Simulation summary

- CoB (cobalt boride) (space group Pnma), iron-on-cobalt substitution, 6.25% Fe: DFT-PBEsol (remark: doubtful) D(E) averaged from about 0.4 eV below to about 0.4 eV above EF 0.380 states/eV per atom
- (100) tetragonal rutile VO2 surface, 11.5 Å film: DFT-PBE work function Φ 5.77 eV; vs experiment: VO2 (P21/c): work function 4.81 eV
- (10-10) V2AlC MAX phase surface, 5.0 Å film: DFT-PBE avg. NN distance rNN 2.165 angstrom, z_max − z_min of the slab's atomic positions 6.288 angstrom, shortest interatomic distance 1.999 angstrom
- RhCuAl4 intermetallic (space group I422), neutral aluminum antisite on the copper site, 24-atom cell: TPSS D(E) averaged from about 0.4 eV below to about 0.4 eV above EF 0.418 states/eV per atom
- (010) FeB-type TiSi surface, 10.9 Å film: DFT-PBEsol work function Φ 4.00 eV
- TiNiGe2 (titanium nickel germanide) (space group Pmn2_1), (100) facet, 3.9 Å film: DFT (LDA) work function Φ 4.74 eV
- In2SeS, antimony-on-selenium substitution in a sheet, under -1.2% of biaxial strain in its plane, 25% Sb: DFT-PBEsol geometric thickness (center to center of the outermost atoms) 5.810 angstrom, average of the 3 shortest interatomic distances from the doping site 2.834 angstrom, relative variation of the area per atom 0.000 %
- (110) β-cristobalite SiO2 surface (space group I-42d), 7.1 Å film: revPBE+D3(BJ) ionisation energy 8.02 eV; vs experiment: SiO2 (amorphous): ionisation energy 9.4 eV
- H4SnN2F2 (space group C2/m): DFT-r2SCAN (remark: doubtful: it includes the strain energy of another functional's geometry) heat of formation -1.10 eV/atom
- PdTe2 (palladium telluride), (10-10) slab, about 11 Å thick: DFT-PBE work function Φ 4.84 eV
- Ca2AgGe (calcium silver germanide) (space group Amm2), (010) facet, 5.8 Å film: DFT-PBE D(E) averaged from about 0.2 eV below to about 0.2 eV above EF 0.691 states/eV per atom
- CrNi3 intermetallic (space group I4/mmm): DFT-PBE (remark: not the ground state) net magnetization 0.32 μB/atom
- Ru4GeSi3 (space group R3), neutral H interstitial, 32-atom cell: DFT-PBEsol greatest distance moved by any host atom 0.100 angstrom
- Ti8Si7Ge (space group P2/m), neutral silicon vacancy (site 2 of 5), 32-atom cell, from the pure elements: PET-OMat-S (machine-learned potential) defect formation energy 1.75 eV
- Sn2GeS3Se3 (space group P31m): PET-MAD-S 1.6+D3(BJ) (machine-learned potential) average volume per atom 23.5 Å^3/atom
- YAl2 intermetallic (space group Fd-3m), neutral aluminum vacancy, 24-atom cell, Y-rich: MACE-MPA-0 (machine-learned potential) defect formation energy 0.92 eV
- YGaPb intermetallic (space group P-62m), (10-10) facet, 19.9 Å film: DFT-PBEsol E_surf 0.85 J m-2
- alpha-Si3N4 (space group P31c), carbon-on-nitrogen substitution (site 4 of 4), 1 in 16: DFT-PBE energy of substitution 3.68 eV
- Cs2LiVS4 (space group Fddd), (100) surface, 4.4 Å film: DFT-PBEsol work function Φ 3.74 eV
- PdNiAs (palladium nickel arsenide) (space group P31m): DFT-PBE D(E) averaged from about 0.4 eV below to about 0.4 eV above EF 0.590 states/eV per atom
- WTaO4 (tungsten tantalum oxide) (space group P-42_1m), neutral tantalum vacancy, 24-atom cell: DFT-PBE D(E) averaged from about 0.4 eV below to about 0.4 eV above EF 0.409 states/eV per atom
- (0001) rhombohedral Bi surface, 7.7 Å film: DFT (LDA) D(E) averaged from about 0.2 eV below to about 0.2 eV above EF 0.134 states/eV per atom
- (11-20) hexagonal close-packed Re surface, 6.9 Å film: DFT-r2SCAN work function Φ 4.72 eV; vs experiment: work function 5.08 eV (single crystal, (11-20) face, clean surface, field emission)
- MgZnO2 (magnesium zinc oxide) (space group R-3m), (11-20) facet, 7.4 Å film: DFT (LDA) ionisation energy 4.94 eV